Simulation summary

formula & system & method & remark & nuclear quadrupole coupling constant C_Q of ²H [MHz] & η (EFG) \\
\hline
amorphous InGaZnO4 (cooled at 270 K/ps) & H atom (of a hydroxyl; nearest O at 0.984 and 2.70 Å; its O has Zn at 2.04 Å (which has 5 O), Zn at 2.06 Å (4 O), In at 2.21 Å (5 O); H at 1.61 Å) at two interstitial H from a split H2 (charge 0; as one H on metal and a hydroxyl; the metals nearest to either H are Zn at 1.7 Å, In at 2.1 Å, Zn at 2.5 Å, Zn at 2.5 Å and In at 2.7 Å) & LAK on r2SCAN geometries & such values missed their lab check, which had only other elements; a learned potential made the glass & 0.241 & 0.04 \\
amorphous In-Zn-O with In:Zn = 1:1 & H atom (neighbours Zn at 1.71 Å (which has 3 O), In at 1.99 Å (4 O), In at 2.13 Å (5 O); nearest O at 2.74 and 2.84 Å) at an O vacancy holding one H (charge +1; as H on metal; the missing O was bonded to 2 In and 2 Zn; nearest metals Zn at 1.9 Å, In at 2.1 Å, In at 2.2 Å, Zn at 2.3 Å and Zn at 3.0 Å) & DFT (r2SCAN) & such values missed their lab check, which had only other elements; a learned potential made the glass & -0.040 & 0.86 \\
amorphous phase of In-Ga-Zn-O with 4:1:1 cation stoichiometry & H atom (of a hydroxyl; nearest O at 0.969 and 2.60 Å; its O has Zn at 2.06 Å (which has 4 O), Zn at 2.18 Å (4 O), In at 2.35 Å (6 O)) at an O vacancy holding two H (charge +2; as one H on metal and a hydroxyl; the missing O was bonded to 3 In and 1 Zn; nearest metals In at 2.1 Å, In at 2.3 Å, Zn at 2.3 Å, In at 2.6 Å and Ga at 3.3 Å) & DFT (r2SCAN) & such values missed their lab check, which had only other elements; a learned potential made the glass & 0.300 & 0.02 \\
amorphous In-Ga-O with In:Ga = 1:1 & H atom (neighbours Ga at 1.64 Å (which has 3 O), In at 1.85 Å (3 O); nearest O at 2.69 and 2.73 Å) at an O vacancy holding one H (charge -1; as H on metal; the missing O was bonded to 1 In and 2 Ga; nearest metals Ga at 1.7 Å, In at 2.0 Å, Ga at 3.0 Å, Ga at 3.5 Å and Ga at 3.5 Å) & HSE06 on r2SCAN geometries & such values missed their lab check, which had only other elements; a learned potential made the glass; it may ionize in a larger cell; metals trap two of the electrons, and in HSE06 such forms are almost never as stable as charge +1; includes a lasting rearrangement of the glass & 0.087 & 0.25 \\
Ga$_{2}$O$_{3}$ with an amorphous structure & H atom (neighbours Ga at 1.52 Å (which has 3 O); nearest O at 2.44 and 2.44 Å) at an O vacancy holding two H (charge 0; as two H on metals; the missing O was bonded to 3 Ga; nearest metals Ga at 1.9 Å, Ga at 2.2 Å, Ga at 2.6 Å, Ga at 2.7 Å and Ga at 2.9 Å) & DFT (r2SCAN) & such values missed their lab check, which had only other elements; a learned potential made the glass & 0.093 & 0.09 \\
amorphous In-Ga oxide (In:Ga = 2:1) & H atom (of a hydroxyl; nearest O at 0.973 and 2.00 Å; its O has In at 2.26 Å (which has 6 O), In at 2.32 Å (6 O)) at interstitial H (charge +1; as a hydroxyl; nearest metals In at 2.5 Å, Ga at 2.6 Å, In at 2.6 Å, Ga at 2.8 Å and In at 2.8 Å) & LAK on r2SCAN geometries & such values missed their lab check, which had only other elements; a learned potential made the glass & 0.269 & 0.04 \\
amorphous In-Zn-O with In:Zn = 1:3 & H atom (neighbours Zn at 1.70 Å (which has 3 O), Zn at 1.84 Å (3 O); nearest O at 2.62 and 2.92 Å) at an O vacancy holding one H (charge +1; as H on metal; the missing O was bonded to 2 In and 2 Zn; nearest metals Zn at 1.9 Å, Zn at 2.2 Å, In at 2.4 Å, In at 2.4 Å and Zn at 3.1 Å) & LAK on r2SCAN geometries & such values missed their lab check, which had only other elements; a learned potential made the glass & 0.042 & 0.50 \\
amorphous In-Ga-O with In:Ga = 3:1 & H atom (neighbours Ga at 1.86 Å (which has 4 O), In at 1.96 Å (5 O), In at 2.20 Å (5 O); nearest O at 2.46 and 2.52 Å) at an O vacancy holding two H (charge +2; as one H on metal and a hydroxyl; the missing O was bonded to 3 In and 1 Ga; nearest metals Ga at 2.0 Å, In at 2.1 Å, In at 2.2 Å, In at 2.4 Å and In at 3.6 Å) & HSE06 on r2SCAN geometries & such values missed their lab check, which had only other elements; a learned potential made the glass & -0.027 & 0.76 \\
amorphous In-Ga-Zn oxide (In:Ga:Zn = 2:3:1) & H atom (neighbours Ga at 1.65 Å (which has 3 O), In at 2.07 Å (5 O); nearest O at 2.63 and 2.67 Å) at an O vacancy holding one H (charge +1; as H on metal; the missing O was bonded to 1 In, 2 Ga and 1 Zn; nearest metals Ga at 1.8 Å, Zn at 2.2 Å, In at 2.4 Å, Ga at 3.1 Å and Zn at 3.5 Å) & DFT (r2SCAN) & such values missed their lab check, which had only other elements; a learned potential made the glass; includes a lasting rearrangement of the glass & 0.076 & 0.05 \\
amorphous In-Ga-O with In:Ga = 1:2 & H atom (neighbours Ga at 1.62 Å (which has 3 O), Ga at 1.79 Å (4 O); nearest O at 2.60 and 2.60 Å) at an O vacancy holding one H (charge -1; as H on metal; the missing O was bonded to 1 In and 3 Ga; nearest metals Ga at 1.4 Å, Ga at 2.0 Å, Ga at 2.3 Å, In at 3.1 Å and Ga at 3.3 Å) & HSE06 on r2SCAN geometries & such values missed their lab check, which had only other elements; a learned potential made the glass; metals trap two of the electrons, and in HSE06 such forms are almost never as stable as charge +1 & 0.097 & 0.11 \\
amorphous Ga-Zn-O with Ga:Zn = 2:1 & H atom (of a hydroxyl; nearest O at 0.977 and 1.96 Å; its O has Zn at 1.98 Å (which has 3 O), Zn at 2.00 Å (4 O)) at interstitial H (charge -1; as a hydroxyl; nearest metals Zn at 2.2 Å, Zn at 2.5 Å, Ga at 2.5 Å, Ga at 2.7 Å and Ga at 2.7 Å) & HSE06 on r2SCAN geometries & such values missed their lab check, which had only other elements; a learned potential made the glass; the structure isn't a minimum in HSE06; metals trap two of the electrons; includes a lasting rearrangement of the glass & 0.258 & 0.06 \\
amorphous Ga-Zn-O with Ga:Zn = 1:5 & H atom (neighbours Ga at 1.67 Å (which has 3 O), Zn at 1.93 Å (3 O), Zn at 2.12 Å (3 O); nearest O at 2.81 and 2.82 Å) at an O vacancy holding one H (charge +1; as H on metal; the missing O was bonded to 1 Ga and 2 Zn; nearest metals Ga at 1.7 Å, Zn at 1.9 Å, Zn at 2.1 Å, Ga at 3.2 Å and Zn at 3.2 Å) & DFT (r2SCAN) & such values missed their lab check, which had only other elements; a learned potential made the glass & 0.059 & 0.39 \\
amorphous phase of In-Ga-Zn-O with 3:2:1 cation stoichiometry & H atom (of a hydroxyl; nearest O at 0.998 and 1.69 Å; its O has Ga at 1.92 Å (which has 4 O), In at 2.17 Å (6 O), In at 2.46 Å (6 O)) at interstitial H (charge +1; as a hydroxyl; nearest metals Ga at 2.5 Å, In at 2.6 Å, Ga at 2.6 Å, In at 2.7 Å and In at 2.8 Å) & HSE06 on r2SCAN geometries & such values missed their lab check, which had only other elements; a learned potential made the glass & 0.195 & 0.04 \\
amorphous Ga-Zn oxide (Ga:Zn = 5:1) & H atom (of a hydroxyl; nearest O at 0.967 and 2.42 Å; its O has Ga at 2.01 Å (which has 5 O), Ga at 2.11 Å (5 O), Zn at 2.19 Å (4 O)) at interstitial H (charge -1; as a hydroxyl; nearest metals Ga at 2.5 Å, Zn at 2.6 Å, Ga at 2.7 Å, Zn at 2.8 Å and Ga at 3.0 Å) & HSE06 on r2SCAN geometries & such values missed their lab check, which had only other elements; a learned potential made the glass; metals trap two of the electrons & 0.298 & 0.02 \\
amorphous phase of In-Ga-Zn-O with 1:3:6 cation stoichiometry & H atom (neighbours Zn at 1.73 Å (which has 3 O), In at 1.88 Å (5 O); nearest O at 2.55 and 2.67 Å) at an O vacancy with one H 2.3 Å away (charge -1; as H on metal; the missing O was bonded to 1 Ga and 3 Zn; the metals nearest to the vacant site are Ga at 1.5 Å, Zn at 1.7 Å, Zn at 1.7 Å, Zn at 2.6 Å and In at 3.4 Å) & DFT (r2SCAN) & such values missed their lab check, which had only other elements; a learned potential made the glass; metals trap two of the electrons, and in HSE06 such forms are almost never as stable as charge +1 & 0.063 & 0.10 \\
amorphous phase of In-Ga-Zn-O with 3:1:1 cation stoichiometry & H atom (neighbours In at 1.83 Å (which has 5 O), In at 2.29 Å (5 O); nearest O at 2.57 and 2.58 Å) at interstitial H (charge -1; as H on metal; nearest metals In at 1.8 Å, In at 2.3 Å, In at 2.7 Å, In at 3.0 Å and Ga at 3.2 Å) & HSE06 on r2SCAN geometries & such values missed their lab check, which had only other elements; a learned potential made the glass; usually not the lowest form at this charge & 0.043 & 0.35 \\
amorphous In-Zn-O with In:Zn = 1:5 & H atom (neighbours Zn at 1.71 Å (which has 3 O), In at 1.87 Å (4 O); nearest O at 2.49 and 2.50 Å) at interstitial H (charge -1; as H on metal; nearest metals Zn at 1.7 Å, In at 1.9 Å, Zn at 2.7 Å, Zn at 2.8 Å and Zn at 3.0 Å) & LAK on r2SCAN geometries & such values missed their lab check, which had only other elements; a learned potential made the glass; usually not the lowest form at this charge; includes a lasting rearrangement of the glass & 0.063 & 0.26 \\
amorphous In-Ga-Zn oxide (In:Ga:Zn = 2:1:3) & H atom (neighbours Zn at 1.68 Å (which has 3 O), Zn at 1.86 Å (4 O); nearest O at 2.66 and 2.69 Å) at interstitial H (charge -1; as H on metal; nearest metals Zn at 1.7 Å, Zn at 1.9 Å, Zn at 2.5 Å, Zn at 2.8 Å and Zn at 3.1 Å) & HSE06 on r2SCAN geometries & such values missed their lab check, which had only other elements; a learned potential made the glass; usually not the lowest form at this charge; includes a lasting rearrangement of the glass & 0.062 & 0.08 \\
amorphous In-Ga-Zn oxide (In:Ga:Zn = 1:2:1) & H atom (neighbours Ga at 1.66 Å (which has 4 O), Ga at 1.75 Å (4 O); nearest O at 2.35 and 2.40 Å) at an O vacancy with one H 3.9 Å away (charge -1; as H on metal; the missing O was bonded to 1 In, 2 Ga and 1 Zn; the metals nearest to the vacant site are Ga at 1.8 Å, In at 2.0 Å, In at 2.2 Å, Zn at 2.5 Å and In at 3.2 Å) & LAK on r2SCAN geometries & such values missed their lab check, which had only other elements; a learned potential made the glass; the structure isn't a minimum in HSE06; metals trap two of the electrons, and in HSE06 such forms are almost never as stable as charge +1 & 0.092 & 0.12 \\
amorphous phase of In-Ga-Zn-O with 5:1:6 cation stoichiometry & H atom (of a hydroxyl; nearest O at 1.032 and 1.50 Å; its O has In at 2.18 Å (which has 5 O), In at 2.26 Å (6 O), In at 2.26 Å (6 O)) at interstitial H (charge +1; as a hydroxyl; nearest metals In at 2.4 Å, Zn at 2.5 Å, In at 2.6 Å, In at 2.7 Å and In at 3.0 Å) & DFT (r2SCAN) & such values missed their lab check, which had only other elements; a learned potential made the glass & 0.128 & 0.14 \\
amorphous In-Ga-O with In:Ga = 1:5 & H atom (neighbours Ga at 1.54 Å (which has 3 O); nearest O at 2.38 and 2.45 Å) at interstitial H (charge -1; as H on metal; nearest metals Ga at 1.5 Å, In at 2.5 Å, Ga at 2.8 Å, Ga at 2.9 Å and Ga at 3.2 Å) & HSE06 on r2SCAN geometries & such values missed their lab check, which had only other elements; a learned potential made the glass; usually not the lowest form at this charge & 0.080 & 0.13 \\
amorphous Ga-Zn-O with Ga:Zn = 1:2 & H atom (of a hydroxyl; nearest O at 1.002 and 1.57 Å; its O has Ga at 1.83 Å (which has 4 O), Zn at 1.98 Å (4 O)) at an O vacancy holding two H (charge +2; as one H on metal and a hydroxyl; the missing O was bonded to 2 Ga and 1 Zn; nearest metals Ga at 1.9 Å, Ga at 1.9 Å, Ga at 2.9 Å, Zn at 3.0 Å and Zn at 3.3 Å) & DFT (r2SCAN) & such values missed their lab check, which had only other elements; a learned potential made the glass & 0.186 & 0.10 \\
amorphous phase of In-Ga-Zn-O with 1:4:1 cation stoichiometry & H atom (neighbours Zn at 1.72 Å (which has 4 O), Ga at 1.82 Å (4 O); nearest O at 2.52 and 2.63 Å) at an O vacancy holding one H (charge -1; as H on metal; the missing O was bonded to 1 In, 1 Ga and 1 Zn; nearest metals Zn at 2.2 Å, Ga at 2.2 Å, In at 2.5 Å, Ga at 2.8 Å and Zn at 3.1 Å) & LAK on r2SCAN geometries & such values missed their lab check, which had only other elements; a learned potential made the glass; it may ionize in a larger cell; metals trap two of the electrons, and in HSE06 such forms are almost never as stable as charge +1 & 0.063 & 0.10 \\